First-principles data

wurtzite indium monoantimonide; MACE-MPA-0 (machine-learned potential); wavenumber of the lowest-lying optical phonon at the Brillouin zone centre (negative if imaginary) 35.34 1/cm
γ-copper monobromide [F-43m, no. 216], -1% uniaxial strain along [111]; PET-OMAD-S (machine-learned potential); wavenumber of the lowest-lying optical phonon at the Brillouin zone centre (negative if imaginary) 141.3 1/cm
dilithium oxide (Li2O) [Pn-3m, no. 224]; PET-MAD-S 1.6 (machine-learned potential); wavenumber of the lowest-lying optical phonon at the Brillouin zone centre (negative if imaginary) -117.8 1/cm
AlB2PAs2 [P3m1]; MACE-MPA-0 (machine-learned potential); wavenumber of the lowest-lying optical phonon at the Brillouin zone centre (negative if imaginary) 94.07 1/cm
hcp lanthanum metal [P63/mmc, no. 194]; PET-OMat-S (machine-learned potential); wavenumber of the lowest-lying optical phonon at the Brillouin zone centre (negative if imaginary) 14.02 1/cm
ordered In0.25Ga0.75S [P3m1, no. 156]; PBE+D3(BJ); wavenumber of the lowest-lying optical phonon at the Brillouin zone centre (negative if imaginary) 23.05 1/cm
ordered ZrGe0.5Si0.5S4 [Pmmm, no. 47]; MACE-MPA-0 (machine-learned potential); wavenumber of the lowest-lying optical phonon at the Brillouin zone centre (negative if imaginary) -171.1 1/cm
Zn6SSe5 [P3m1]; PET-MAD-S 1.6 (machine-learned potential); wavenumber of the lowest-lying optical phonon at the Brillouin zone centre (negative if imaginary) 33.48 1/cm
ordered Mg0.5Zn0.5O [R-3m, no. 166], -1.5% uniaxial strain along [11-20]; GGA-PBEsol; wavenumber of the lowest-lying optical phonon at the Brillouin zone centre (negative if imaginary) 106.8 1/cm; average high-frequency dielectric constant 4.092; long-wavelength index of refraction (isotropic average) 2.023
4H-Ge [P63/mmc]; TPSS; wavenumber of the lowest-lying optical phonon at the Brillouin zone centre (negative if imaginary) 46.54 1/cm
Sr2SnMnO6 [P-3m1]; CHGNet 0.3.0 (machine-learned potential) (remark: not the ground state); wavenumber of the lowest-lying optical phonon at the Brillouin zone centre (negative if imaginary) -148.5 1/cm
Ga2CS [P3m1], +1% biaxial strain in the (0001) plane; PET-OMAD-S (machine-learned potential); wavenumber of the lowest-lying optical phonon at the Brillouin zone centre (negative if imaginary) 105.3 1/cm
Nb2BO [R-3m, no. 166]; MACE-MPA-0 (machine-learned potential); wavenumber of the lowest-lying optical phonon at the Brillouin zone centre (negative if imaginary) 129.0 1/cm
Ni3Zn3Ge2 [Pm]; PET-OMat-S (machine-learned potential); wavenumber of the lowest-lying optical phonon at the Brillouin zone centre (negative if imaginary) 86.26 1/cm
NiAgPt2 [R-3m]; EAM (force field); wavenumber of the lowest-lying optical phonon at the Brillouin zone centre (negative if imaginary) 46.82 1/cm
lanthanum scandium aluminum oxide La2ScAlO6 [R-3, no. 148], +1.6% biaxial strain in the (0001) plane; GGA-PBEsol; wavenumber of the lowest-lying optical phonon at the Brillouin zone centre (negative if imaginary) 58.47 1/cm; average high-frequency dielectric constant 4.971; long-wavelength index of refraction (isotropic average) 2.230; Δn (ne − no) -0.084
full-Heusler NbFe2Al [Fm-3m, no. 225], +1.5% biaxial strain in the (001) plane, other dimensions held; GGA-PBEsol; wavenumber of the lowest-lying optical phonon at the Brillouin zone centre (negative if imaginary) 219.2 1/cm
GaAlP2 [P3m1]; GFN1-xTB (tight binding); wavenumber of the lowest-lying optical phonon at the Brillouin zone centre (negative if imaginary) 63.24 1/cm
wurtzite aluminium nitride [P63mc, no. 186], +2% biaxial strain in the (0001) plane; GGA-PBE; wavenumber of the lowest-lying optical phonon at the Brillouin zone centre (negative if imaginary) 242.3 1/cm; average high-frequency dielectric constant 4.623; vs lab value: unstrained AlN (P63mc): electronic permittivity = 4.6
vanadium niobium carbide VNbC2 [P-6m2, no. 187]; GGA-PBE; wavenumber of the lowest-lying optical phonon at the Brillouin zone centre (negative if imaginary) 200.8 1/cm
yttrium sesquioxide (Y2O3) [P6/mmm, no. 191], on the lattice of La2O3; GGA-PBE; wavenumber of the lowest-lying optical phonon at the Brillouin zone centre (negative if imaginary) -144.2 1/cm; average high-frequency dielectric constant 3.501; vs lab value: unstrained Y2O3 (Ia-3): electronic permittivity = 3.72 (square of refractive index)
barium lanthanum niobium oxide Ba2LaNbO6 [C2/m, no. 12]; GGA-PBEsol; wavenumber of the lowest-lying optical phonon at the Brillouin zone centre (negative if imaginary) 64.32 1/cm
ordered Cd0.5Hg0.5Te [P3m1, no. 156]; GGA-PBE; wavenumber of the lowest-lying optical phonon at the Brillouin zone centre (negative if imaginary) 23.21 1/cm
Cu-Co-Ni compound Cu2CoNi [I-4m2, no. 119]; PET-OMat-S (machine-learned potential); wavenumber of the lowest-lying optical phonon at the Brillouin zone centre (negative if imaginary) 187.2 1/cm